At the DFT (r2SCAN) level, Y6PtZn5 [Cmmm] shows a free-carrier plasma frequency of 3.19 eV, a Fermi velocity v_F (rms) of 3.52 ×10⁵ m/s, a ρ·λ of 18.3 ×10⁻¹⁶ Ω m², a lowest plasma frequency ω_p of 2.84 eV, a largest principal value of ω_p of 3.70 eV and a resistivity–mean free path product along the best axis of 14.2 ×10⁻¹⁶ Ω m².
At the DFT (r2SCAN) level, Hf6CoZn5 [Immm] shows a density of states at the Fermi level with spin-orbit coupling of 0.49 per eV per atom and a SOC-corrected cohesive energy of 4.26 eV/atom.
At the DFT (r2SCAN) level, W2Zn9Ga3 [P-3m1] shows an unscreened Drude plasma energy of 4.37 eV, a minimum principal-axis bare plasma energy ħω_p,min of 4.25 eV, a lowest plasmon excitation energy of 14.52 eV, a solar absorptivity of the opaque material of 53 %, a daylight transmittance of a 10 nm film of 32 % and a spectral extent of optical hyperbolicity of 0.00 eV.
According to DFT (r2SCAN), Pd5GaAl2 [Pbam] has a spectral extent of optical hyperbolicity of 0.00 eV and a mean interband ε″ (800–2500 nm) of 48.
At the r²SCAN+U level, Cs₅NpO₅ [C2/m, no. 12] shows a Np 6d partial density of states at the Fermi level per eV per Np atom of 0.00, a Np 5f partial density of states at the Fermi level per eV per Np atom of 0.004 and an O 2p partial density of states at the Fermi level per eV per O atom of 0.003.
At the DFT (r2SCAN) level, W₃Ir₅ [Cmmm, no. 65] shows an imaginary dielectric function ε_2 (interband only) at 3 eV of 28 and an imaginary dielectric function ε_2 (interband only) at 5 eV of 15.
At the DFT (r2SCAN) level, CrIrPd₂ [P4/mmm, no. 123] shows a spectral extent of optical hyperbolicity of 0.00 eV and a mean interband ε″ (800–2500 nm) of 60.
At the r²SCAN+rVV10 level, RbCdRhCl₆ [P312, no. 149] shows an electron effective mass m_n* (density of states) of 13 m0, an effective density of states in the conduction band at 300 K of 1.1e+21 cm⁻³, a CB1–CB2 separation of 0.01 eV, an effective mass (holes) of 7.9 m0, a hole DOS mass m_dh of 13 m0 and a 300 K effective density of valence-band states N_V of 1.2e+21 cm⁻³.
According to DFT (r2SCAN), Sr₂Ca₂Ni₃C₅ [C2/m, no. 12] has a compression modulus of 80 GPa.
At the DFT (r2SCAN) level, Ce₂WMoN₆ [P2₁/c, no. 14] shows an average Bader volume per Ce atom of 15.9 Å3, an average Bader volume per W atom of 9.6 Å3, an average Bader volume per Mo atom of 9.6 Å3 and an average Bader volume per N atom of 11.7 Å3.
At the DFT (r2SCAN) level, YCu₅Al [Pnma, no. 62] shows an atomic volume of 14.3 A^3/atom.
According to DFT (r2SCAN), YNi₂Al [Pmmn, no. 59] has a Re ε_r at 633 nm wavelength of -8.5 and an imaginary permittivity ε″ at 633 nm of 16.
At the r²SCAN+rVV10 level, the Mössbauer hyperfine parameters of 121Sb in La₂SbN [P4/nmm, no. 129] shows a Sb IS vs. InSb of 1.23 mm/s, an eQV_zz(Sb) of 0.33 mm/s, an electric field gradient (EFG) V_zz at antimony nuclei of -0.75 ×10²¹ V/m² and an EFG asymmetry parameter η at the Sb site of 0.00.
According to r²SCAN+rVV10, Rb₃SbSe₄ [I4̄3m, no. 217] has a ΔE_hull of 11 meV per atom, an atomization energy per atom of 3.03 eV/atom, a mass per unit volume of 4.15 g cm⁻³ and a ΔE_f with SOC of -1.020 eV/atom.
According to r²SCAN+rVV10, C30H22Co2N4O10 [P-1] has a ΔE_hull of 193 meV per atom, an atomization energy per atom of 5.32 eV/atom and a mass per unit volume of 1.96 g cm⁻³.
According to DFT (r2SCAN), Sc4Ni2Rh [R-3m] has an imaginary dielectric function ε_2 (interband only) at 3 eV of 10 and an imaginary dielectric function ε_2 (interband only) at 5 eV of 9.5.
According to r²SCAN+rVV10, BaBiSb [Cmcm, no. 63] has a shortest Sb–Sb bond length of 2.92 Å, a shortest Bi–Bi bond length of 3.37 Å and a shortest Ba–Sb bond length of 3.52 Å.
According to DFT (r2SCAN), TlPtF₆ [R3̄, no. 148] has a formation energy from the elements of -1.71 eV/atom.
According to DFT (r2SCAN), KCrSeS [R3m] has an atomic volume of 21.9 A^3/atom.
According to r²SCAN+U, Na₂Mn₃O₇ [P1̄, no. 2] has a ΔE_hull of 0.0 meV per atom and a mass per unit volume of 3.91 g cm⁻³.
According to DFT (r2SCAN), BaRh₂In₂ [Fddd, no. 70] has an imaginary dielectric function ε_2 (interband only) at 0.5 eV of 54, an imaginary dielectric function ε_2 (interband only) at 0.75 eV of 41, an imaginary dielectric function ε_2 (interband only) at 1 eV of 34, an imaginary dielectric function ε_2 (interband only) at 1.25 eV of 30, an imaginary dielectric function ε_2 (interband only) at 1.5 eV of 26 and an imaginary dielectric function ε_2 (interband only) at 2 eV of 15.
At the DFT (r2SCAN) level, DyPd₂Ge [Pnma, no. 62] shows an unscreened Drude plasma energy of 2.37 eV, a minimum principal-axis bare plasma energy ħω_p,min of 1.95 eV, a lowest plasmon excitation energy of 13.37 eV, a solar absorptivity of the opaque material of 46 %, a daylight transmittance of a 10 nm film of 23 % and a spectral extent of optical hyperbolicity of 0.00 eV.
According to DFT (r2SCAN), Rb₅Au₂I [I4/mcm, no. 140] has a mean net atomic charge of Rb from Bader analysis of 0.67 e, a mean net atomic charge of Au from Bader analysis of -1.11 e and a mean net atomic charge of I from Bader analysis of -0.97 e.
According to DFT (r2SCAN), LaIrSe₃ [Pnma, no. 62] has an electric field gradient (EFG) V_zz at lanthanum nuclei of 2.89 ×10²¹ V/m², an EFG asymmetry parameter η at the La site of 0.71, a size of the La NMR quadrupolar coupling C_Q of 14.4 MHz and a frequency of the uppermost La NQR line of 2.92 MHz.
According to r²SCAN+rVV10, C₁₉H₁₄Au₂Cl₂NP [P1̄, no. 2] has a shortest Au–Cl bond length of 2.27 Å.
At the DFT (r2SCAN) level, Zr₃TiZn₄ [P4/mmm, no. 123] shows a Zr 4d partial density of states at the Fermi level per eV per Zr atom of 0.29, a Ti 3d partial density of states at the Fermi level per eV per Ti atom of 0.34 and a Zn 3d partial density of states at the Fermi level per eV per Zn atom of 0.004.
At the DFT (r2SCAN) level, Y₂Pd₂Zn₃ [C2/m, no. 12] shows a density of electronic states at ε_F of 0.47 per eV per atom.
At the r²SCAN+rVV10 shifted to the HSE06 gap level, RbTmMgTe₃ [Cmcm, no. 63] shows a n_∞ of 2.43, an optical permittivity ε_opt of 5.92, a real part of the complex refractive index at 589 nm of 2.66, a birefringence in the long-wavelength limit of 0.131, a double refraction for 589 nm light of 0.244 and a photon energy hν at the 1 per micron onset of direct absorption of 2.54 eV.
According to r²SCAN+rVV10, CsK₂AcCl₆ [P2₁/c, no. 14] has an occupied Ac 5f band center relative to the valence band maximum of -0.55 eV, a per-atom electron population of the occupied Cl(3p) states of 5.6 and an occupied Cl 3p band center relative to the valence band maximum of -0.61 eV.
At the DFT (r2SCAN) level, MgZnGa₂ [P4/mmm, no. 123] shows a volume-normalised absorption cross-section of a small spherical particle in water over 400–700 nm of 4.4 μm²/μm³ and a volume-normalised absorption cross-section of a small spherical particle in water over 700–1350 nm of 1.5 μm²/μm³.
According to DFT (r2SCAN), Ba₃In₂Al₃ [P6₃/mmc, no. 194] has a size of the Al NMR quadrupolar coupling C_Q of 2.77 MHz and a frequency of the uppermost Al NQR line of 0.768 MHz.
According to r²SCAN+rVV10, C₆H₉NO₇S [P1̄, no. 2] has a m_h* (∥ b) of 4.3 m0 and an effective hole mass along a direction tilted 6° from the normal to the b–c plane of 27 m0.